Calculated properties

trigonal RaGaSiH (P3m1) by DFT-r2SCAN -> splitting of the top two valence bands 0.00 eV
K3LuP2 (Ibam) by r2SCAN+SOC -> SOC-induced valence-band spin splitting 0.00 meV, valence-band spin-splitting constant 0.00 eV Å, SOC-induced conduction-band spin splitting 0.00 meV, spin-splitting coefficient α$_{CB}$ 0.00 eV Å
MnRh12Pt3 (P4/mmm) by DFT-r2SCAN -> avg. Bader charge (Mn) 0.90 e, avg. Bader charge (Rh) 0.00 e, avg. Bader charge (Pt) -0.30 e
rhombohedral NaSn$_2$Sb$_2$ (R-3m) by r2SCAN+rVV10 -> CIE L* 74, color coordinate a* 4, colour coordinate b* -8, colour coordinate C* (CIELAB) 10